Computed values

gas-phase dissociative ionization e⁻ + GeMe3(Me-amd) → GeMe2(Me-amd) + CH3⁺ + 2 e⁻, Me-amd: N,N'-dimethylacetamidinato by PBE0-D3(BJ)//ωB97X-D3(BJ) (remark: not checked against measurements) => thermodynamic threshold energy at 0 K 13.29 eV
NiAl (space group Pm-3m), Ru migration by the vacancy mechanism, on Ni's site, paired with a vacancy of Ni by PBEsol on r²SCAN geometries (remark: the same calculation in r2SCAN missed its lab check) => activation energy for diffusion with a frozen-in vacancy concentration 3.39 eV
first intermediate in the aqueous cleavage of the Si-Si bond of Si(SiH3)(SnH3)(OH)-SiH3 (a cluster model of SiGeSn) by F⁻, 3 further explicit waters, etchant at 1 mol/L, associative path; at this point: adduct by B3LYP-D4/C-PCM => Si–Si distance to the leaving group 2.341 Å, Si-F bond length (entering group) 1.780 Å, angle between the newly bound group and the leaving group at the reaction center 96 degrees
monoclinic HfO2 (space group P21/c), pair made of a C substitutional on O and a H interstitial, O site with 4 Hf ligands, mean bond length 2.20 Å, net spin moment 1 μB when the charge is -2 and 0 μB when it is -3 by HISS (remark: one charge is never the lowest (negative U); the pair isn't bound at some charges; the host also self-traps holes; from an extrapolated curve; such barriers missed their lab check, and real ones can be far lower) => height of the crossing point above the initial-state minimum in the configuration coordinate diagram, hole capture at q = -3 2.19 eV